{"compound": "cleavage of the Si–O bond in Si(CH3)2(OH)-OSi(OH)3, a molecular model of low-k organosilicate glass, by aqueous HF", "system": "3 additional explicit water molecules, 1 M etchant, associative mechanism", "method": "LC-ωPBE-D3(BJ)/SMD//B3LYP-D4", "remark": "this method missed its lab check", "ΔG‡ at 25 °C (maximum rise in G from the reactants or any prior minimum) [kJ mol⁻¹]": 88.1, "log10 of the per-bond transition state theory rate in s⁻¹ at 25 °C in 1 M etchant": -2.6}
{"compound": "oxidation by aqueous HO2⁻ of the Ge–Ge bond in germanium modeled as a GeH(GeH3)(OH)–GeH3 cluster", "system": "+3 explicit H₂O, c(etchant) = 1 mol/L, stepwise oxidation, alternative to the most favorable path found", "method": "ωB97M-V/SMD//B3LYP-D4", "remark": "this method missed its lab check; rough, as a constrained structure stands in for a saddle; ωB97M-V's barriers for Ge and SiGe are far above those from measured etch rates", "ΔG‡ at 25 °C (maximum rise in G from the reactants or any prior minimum) [kJ mol⁻¹]": 88.6}
{"compound": "the aqueous cleavage of the B-N bond of B(OH)2-NHB(NH2)2 (a cluster model of boron nitride) by H3PO4", "system": "3 further explicit waters, etchant at 1 mol/L, associative path", "method": "ωB97M-V/C-PCM//B3LYP-D4", "remark": "this method missed its lab check", "ΔG‡ at 25 °C (maximum rise in G from the reactants or any prior minimum) [kJ mol⁻¹]": 39.8, "log10 of the per-bond transition state theory rate in s⁻¹ at 25 °C in 1 M etchant": 5.8}
{"compound": "reaction of H3PO4 with the hafnium silicate model compound Hf(OH)3-OSi(OH)3 to break the Hf–O bond under aqueous conditions", "system": "3 additional explicit water molecules, 1 M etchant, alternative to the lowest pathway found, incoming group binds to the metal first", "method": "r2SCAN-D4/SMD//B3LYP-D4", "remark": "this method missed its lab check; the metal has fewer neighbors than in many solids, so may react far more easily than its film; the metal may hold too few waters; ωB97M-V's barriers on metals are below measured ones; forms with a further bridge, which can be much lower, were left out", "ΔG‡ at 25 °C (maximum rise in G from the reactants or any prior minimum) [kJ mol⁻¹]": 54.5}
{"compound": "wet-etch step in which aqueous F⁻ breaks the In-N bond of the InN cluster model In(OH)F(H2O)-NHIn(OH)2(H2O)", "system": "extra explicit waters: 3, etchant: 1 M, path: new group binds to the metal first", "method": "LC-ωPBE-D3(BJ)/SMD//B3LYP-D4", "remark": "this method missed its lab check; the metal has fewer neighbors than in many solids, so may react far more easily than its film; the metal may hold too few waters; ωB97M-V's barriers on metals are below measured ones; forms with a further bridge, which can be much lower, were left out", "ΔG‡ at 25 °C (maximum rise in G from the reactants or any prior minimum) [kJ mol⁻¹]": 66.7, "log10 of the per-bond transition state theory rate in s⁻¹ at 25 °C in 1 M etchant": 1.1}
{"compound": "hydrolytic cleavage of the silicon–germanium bond of the SiGe model compound SiH2(OH)-Ge(SiH3)3 by H2O in an aqueous medium", "system": "microsolvated by 3 additional waters, in pure water, associative channel", "method": "r2SCAN-D4/SMD//B3LYP-D4", "remark": "this method missed its lab check; ωB97M-V's barriers for Ge and SiGe are far above those from measured etch rates", "ΔG‡ at 25 °C (maximum rise in G from the reactants or any prior minimum) [kJ mol⁻¹]": 49.6, "lg(k/s⁻¹) per bond from Eyring theory in pure H2O at 25 °C": 4.1}
{"compound": "aqueous-phase silicon–oxygen bond scission by HF with H3O⁺ participation in silicon oxynitride modeled as the Si(NH2)2(OH)-OSiH3 cluster", "system": "3 extra explicit H2O, [preassociated etchant] = 1 M, associative alternative to the lowest-energy path found", "method": "r2SCAN-D4/SMD//B3LYP-D4", "remark": "this method missed its lab check; rough, as a constrained structure stands in for a saddle", "ΔG‡ at 25 °C (maximum rise in G from the reactants or any prior minimum) [kJ mol⁻¹]": 39.9}
{"compound": "silicon nitride wet-etch step in which H2O cleaves the Si-N bond of the model cluster Si(OH)3-NHSi(OH)3 in aqueous solution", "system": "+3 explicit H2O, pure H2O, associative, not the lowest path found", "method": "LC-ωPBE-D3(BJ)/SMD//B3LYP-D4", "remark": "this method missed its lab check; ωB97M-V's Si-N barriers are far below those from measured etch rates", "ΔG‡ at 25 °C (maximum rise in G from the reactants or any prior minimum) [kJ mol⁻¹]": 71.5}